* lithium tungsten fluoride Li2WF6 (P-31m), neutral native W interstitial, 27-atom simulation cell, with respect to the elemental phases: DFT-PBEsol energy of formation 2.93 eV
* scandium titanium arsenide Sc5TiAs6 (C2/m), neutral native As interstitial, 36-atom simulation cell, with respect to the elemental phases: r²SCAN+SOC (remark: doubtful: it includes the strain energy of another functional's geometry) energy of formation 4.26 eV
* strontium tungsten oxide SrW4O12 (Im-3m), neutral O vacancy, 34-atom simulation cell, with respect to the elemental phases: DFT (LDA) (remark: doubtful: it includes the strain energy of another functional's geometry) energy of formation 5.99 eV
* BaAgZn2 intermetallic (R-3m), neutral antisite Zn on the Ag sublattice, 32-atom simulation cell, with respect to the elemental phases: DFT-HSE06 (remark: doubtful: it includes the strain energy of another functional's geometry) energy of formation -0.05 eV
* Co9B2Ge4 (I-42m), neutral B interstitial, 30-atom cell, from the pure elements: DFT-r2SCAN energy of formation 0.70 eV
* hafnium nickel silicide HfNi6Si4 (P-6m2), neutral Ni vacancy (12-fold site), 33-atom simulation cell, with respect to the elemental phases: DFT-PBEsol energy of formation 1.58 eV
* Ge4SSeTe2 (R3m), neutral antisite Ge on the S sublattice, 32-atom simulation cell, with respect to the elemental phases: r²SCAN+rVV10 (remark: doubtful: it includes the strain energy of another functional's geometry) energy of formation 1.68 eV
* In3GaAl4Sb8 (Pm), neutral O interstitial, 32-atom cell, from the pure elements: DFT (LDA) (remark: doubtful: it includes the strain energy of another functional's geometry) energy of formation -2.43 eV
* magnesium cadmium zinc selenide MgCd2Zn3Se6 (Cm), neutral O at an interstitial site, 36-atom simulation cell, with respect to the elemental phases: DFT-HSE06 (remark: doubtful: it includes the strain energy of another functional's geometry) energy of formation -0.07 eV
* Mg5Al9 intermetallic (R-3m), neutral antisite Al on the Mg sublattice (16-fold site), 56-site supercell, μ_Mg at the Mg-rich limit: DFT-PBEsol energy of formation 0.38 eV
* Sc2HfTaC4 (P2/m), neutral Sc-on-Hf antisite, 32-atom cell, from the pure elements: AM05 (remark: doubtful: it includes the strain energy of another functional's geometry) energy of formation 1.55 eV
* Pt2S3Se (P3m1), neutral Pt vacancy (site 2 of 4), 36-atom simulation cell, with respect to the elemental phases: PET-OMAD-S (machine-learned potential) (remark: doubtful: it includes the strain energy of another functional's geometry) energy of formation 3.62 eV
* scandium copper oxide ScCu2O4 (I41/a), neutral H at an interstitial site, 28-atom simulation cell, with respect to the elemental phases: PET-OMat-S (machine-learned potential) energy of formation -0.06 eV
* calcium palladium gold silicide Ca2Pd3AuSi4 (P-4m2), neutral Pd vacancy (site 1 of 3), 40-atom simulation cell, with respect to the elemental phases: WC (remark: doubtful: it includes the strain energy of another functional's geometry) energy of formation 2.24 eV
* GaBAs2 (Fmm2), neutral As-on-Ga antisite (site 2 of 2), 32-atom cell, from the pure elements: SCAN (remark: doubtful: it includes the strain energy of another functional's geometry) energy of formation 1.93 eV
* Ti4Co3 (R-3), neutral Ti vacancy (next to 8 Ti), 28-atom cell, Ti-rich: vdW-DF2 (remark: doubtful: it includes the strain energy of another functional's geometry) energy of formation -0.81 eV
* skutterudite CeRu4P12, neutral antisite P on the Ru sublattice, 34-atom simulation cell, with respect to the elemental phases: DFT-r2SCAN energy of formation 3.65 eV
* La2Pt4GeSi3 (P-4m2), neutral antisite Pt on the Si sublattice (5-fold site), 30-atom simulation cell, with respect to the elemental phases: DFT-PBEsol energy of formation 1.45 eV
* Sr2Zn3InAl4 intermetallic (P-4m2), neutral antisite Sr on the Al sublattice (site 1 of 3), 30-atom simulation cell, with respect to the elemental phases: DFT-r2SCAN (remark: doubtful) energy of formation 1.84 eV
* NbWS3Te (Pm), neutral Nb vacancy, 36-atom cell, from the pure elements: r²SCAN+D3(BJ) energy of formation 6.14 eV
* Sc4SeS3 (P63/mmc), neutral Sc vacancy (next to 3 S and 3 Se), 48-atom cell, from the pure elements: DFT-PBEsol energy of formation 1.76 eV
* YMnCo4 intermetallic (F-43m), neutral antisite Mn on the Y sublattice, 24-atom simulation cell, with respect to the elemental phases: MACE-MPA-0 (machine-learned potential) energy of formation 1.12 eV
* Mg3ScZr2 (C2/m), neutral Sc-on-Zr antisite (next to 5 Mg, 1 Sc and 6 Zr), 36-atom cell, from the pure elements: DFT-PBEsol energy of formation -0.05 eV
* titanium vanadium silicide Ti9VSi6 (P312), neutral Ti vacancy (site 2 of 4), 32-atom simulation cell, with respect to the elemental phases: DFT-PBEsol energy of formation 2.84 eV
* hafnium zirconium nitride Hf3Zr4N7 (C2/m), neutral H at an interstitial site, 42-atom simulation cell, with respect to the elemental phases: DFT-HSE06 (remark: doubtful: it includes the strain energy of another functional's geometry) energy of formation 1.31 eV
* ZrPdZn11 intermetallic (P-1), neutral antisite Pd on the Zn sublattice (next to 1 Pd, 9 Zn and 2 Zr), 26-atom simulation cell, with respect to the elemental phases: r²SCAN+D3(BJ)-ATM energy of formation -0.63 eV
* FePtNi2 (I4/mmm), neutral Ni vacancy (site 2 of 2), 48-atom cell, from the pure elements: DFT-r2SCAN energy of formation 1.49 eV
* Zr2PtS6 (P-3m1), neutral Zr-on-Pt antisite, 36-atom cell, from the pure elements: r²SCAN+rVV10 energy of formation -3.09 eV
* Bi2Sb4SeTe8 (P3m1), neutral Cu at an interstitial site, 45-atom simulation cell, with respect to the elemental phases: r²SCAN+D3(BJ) energy of formation 1.02 eV
* Hf2FeCu intermetallic (Fm-3m), neutral antisite Cu on the Hf sublattice, 32-atom simulation cell, with respect to the elemental phases: DFT-r2SCAN energy of formation 1.36 eV
* Cd2Zn2S3Se (P3m1), neutral antisite Cd on the Zn sublattice (next to 4 S), 32-atom simulation cell, with respect to the elemental phases: PET-MAD-S 1.6 (machine-learned potential) energy of formation 0.23 eV
* CaY3Zr2N6 (C2/m), neutral N vacancy (next to 2 Ca, 3 Y and 1 Zr), 36-atom cell, from the pure elements: DFT-r2SCAN energy of formation 3.87 eV